With binary-encounter-Bethe (BEB) theory on Hartree-Fock orbitals with an ωB97M-V threshold, we obtain for gaseous SnH2Cl (name: chlorodihydridotin) (remark: not checked against measurements) a total electron-impact ionization cross section at 10 eV of 0.183 Å², a total electron-impact ionization cross section at 12 eV of 0.493 Å², a total electron-impact ionization cross section at 15 eV of 1.74 Å², a total electron-impact ionization cross section at 20 eV of 3.88 Å², a total electron-impact ionization cross section at 30 eV of 6.46 Å² and a total electron-impact ionization cross section at 50 eV of 8.05 Å².

Calculations on gaseous GeF(dmamp) (name: (1-dimethylamino-2-methyl-2-propoxo)fluorogermanium) with binary-encounter-Bethe (BEB) theory on Hartree-Fock orbitals with an ωB97M-V threshold (remark: not checked against measurements) yield a total electron-impact ionization cross section at 10 eV of 0.239 Å², a total electron-impact ionization cross section at 12 eV of 0.691 Å², a total electron-impact ionization cross section at 15 eV of 2.04 Å², a total electron-impact ionization cross section at 20 eV of 6.26 Å², a total electron-impact ionization cross section at 30 eV of 13.4 Å² and a total electron-impact ionization cross section at 50 eV of 20.0 Å².

Calculations on gaseous Mo(OH)3 (name: trihydroxomolybdenum) with binary-encounter-Bethe (BEB) theory on Hartree-Fock orbitals with an ωB97M-V threshold (remark: not checked against measurements; Hartree-Fock's electronic state may differ from DFT's) yield a total electron-impact ionization cross section at 10 eV of 0.126 Å², a total electron-impact ionization cross section at 12 eV of 0.357 Å², a total electron-impact ionization cross section at 15 eV of 1.05 Å², a total electron-impact ionization cross section at 20 eV of 2.94 Å², a total electron-impact ionization cross section at 30 eV of 5.92 Å² and a total electron-impact ionization cross section at 50 eV of 8.63 Å².

With binary-encounter-Bethe (BEB) theory on Hartree-Fock orbitals with an ωB97M-V threshold, we obtain for gaseous WSF (name: fluorosulfidotungsten) (remark: not checked against measurements; Hartree-Fock's electronic state may differ from DFT's) a total electron-impact ionization cross section at 10 eV of 0.0746 Å², a total electron-impact ionization cross section at 12 eV of 0.525 Å², a total electron-impact ionization cross section at 15 eV of 1.98 Å², a total electron-impact ionization cross section at 20 eV of 4.04 Å², a total electron-impact ionization cross section at 30 eV of 6.75 Å² and a total electron-impact ionization cross section at 50 eV of 8.72 Å².

Calculations on gaseous BCl2(NEt2) (name: dichloro(diethylamino)borane) with binary-encounter-Bethe (BEB) theory on Hartree-Fock orbitals with an ωB97M-V threshold (remark: not checked against measurements) yield a total electron-impact ionization cross section at 10 eV of 0.0914 Å², a total electron-impact ionization cross section at 12 eV of 0.380 Å², a total electron-impact ionization cross section at 15 eV of 1.85 Å², a total electron-impact ionization cross section at 20 eV of 6.21 Å², a total electron-impact ionization cross section at 30 eV of 12.8 Å² and a total electron-impact ionization cross section at 50 eV of 18.6 Å².

Calculations on gaseous PH2(NHMe) (name: (methylamino)phosphine) with binary-encounter-Bethe (BEB) theory on Hartree-Fock orbitals with an ωB97M-V threshold (remark: not checked against measurements) yield a total electron-impact ionization cross section at 10 eV of 0.139 Å², a total electron-impact ionization cross section at 12 eV of 0.734 Å², a total electron-impact ionization cross section at 15 eV of 1.71 Å², a total electron-impact ionization cross section at 20 eV of 3.75 Å², a total electron-impact ionization cross section at 30 eV of 6.71 Å² and a total electron-impact ionization cross section at 50 eV of 9.02 Å².

Calculations on gaseous AlMe2(OMe) (name: methoxodimethylaluminium) with binary-encounter-Bethe (BEB) theory on Hartree-Fock orbitals with an ωB97M-V threshold (remark: not checked against measurements) yield a total electron-impact ionization cross section at 10 eV of 0.0273 Å², a total electron-impact ionization cross section at 12 eV of 0.340 Å², a total electron-impact ionization cross section at 15 eV of 1.43 Å², a total electron-impact ionization cross section at 20 eV of 4.42 Å², a total electron-impact ionization cross section at 30 eV of 8.74 Å² and a total electron-impact ionization cross section at 50 eV of 12.3 Å².

With binary-encounter-Bethe (BEB) theory on Hartree-Fock orbitals with an ωB97M-V threshold, we obtain for gaseous MoBr3 (name: molybdenum tribromide) (remark: not checked against measurements; Hartree-Fock's electronic state may differ from DFT's) a total electron-impact ionization cross section at 10 eV of 0.168 Å², a total electron-impact ionization cross section at 12 eV of 0.583 Å², a total electron-impact ionization cross section at 15 eV of 3.00 Å², a total electron-impact ionization cross section at 20 eV of 7.21 Å², a total electron-impact ionization cross section at 30 eV of 12.0 Å² and a total electron-impact ionization cross section at 50 eV of 15.4 Å².